| Crystal | Case | Functional | Remark | Vacuum level on the side the polarization points toward minus that on the opposite side [eV] |
|---|---|---|---|---|
| polar o-phase (Pca21) Hf0.5Zr0.5O2 (011) film with 8 layers of metal ions and vacuum on both sides | polar axis along c, alternating Hf/Zr layers, 1 OH⁻ added to the positive face and 1 H⁺ to the negative face per 1×2 cell (75 Å²) | PBEsol on r²SCAN+rVV10 geometries | not checked against measurements; sensitive to the arrangement of H | -0.60 |
| polar o-phase (Pca21) HfO2 (101) film with 8 layers of metal ions and vacuum on both sides | polar axis c, in-plane lattice relaxed, with areas as cut, with 1 × (OH⁻ added on the positive face and H⁺ added on the negative face) per 36 Å² cell | r²SCAN on r²SCAN+rVV10 geometries | not checked against measurements; sensitive to the arrangement of H | 0.02 |